First-principles data

| Formula | Case | Method | Remark | Initial-state O 1s binding-energy shift (relative to its element's mean in the defect-free film) [eV] | Initial-state O 1s binding-energy shift (relative to the same atom without the defect) [eV] |
|---|---|---|---|---|---|
| InGaZnO₄ quenched into the amorphous state at 3 K ps⁻¹ | O atom (bonded to 2 In and 1 Zn; 3.06 Å from the defect) at interstitial H (charge -1; as H on metal; nearest metals Zn at 1.8 Å, In at 2.0 Å, In at 2.4 Å, Ga at 2.7 Å and Ga at 2.7 Å) | DFT (r2SCAN) | not checked against measurements; a learned potential made the glass; usually not the lowest form at this charge; without the cell's charged background, about 0.2 eV higher per unit of positive charge; with the core hole its sign may differ | -0.45 | 0.03 |